DFT results

Al(C2H5)2(EtCp) adsorbed on Al-terminated Ni2Al3(10-11)
functional: detailed balance with unit sticking on r²SCAN+rVV10//rev-vdW-DF2
remark: the same calculation in rev-vdW-DF2 missed its lab check on binding energies; an adsorbate's ring lies on the surface, and has nearly left its metal
log10 of the desorption rate constant in s⁻¹ (200 °C): -4.6
log10 of the desorption rate constant in s⁻¹ (300 °C): -0.5
log10 of the desorption rate constant in s⁻¹ (400 °C): 2.3

AlCp adsorbed on Al-terminated NiAl(100)
functional: detailed balance with unit sticking on optB88-vdW//rev-vdW-DF2
remark: the same calculation in rev-vdW-DF2 missed its lab check on binding energies; an adsorbate's ring lies on the surface, and has nearly left its metal
log10 of the desorption rate constant in s⁻¹ (200 °C): -9.7
log10 of the desorption rate constant in s⁻¹ (300 °C): -4.8
log10 of the desorption rate constant in s⁻¹ (400 °C): -1.4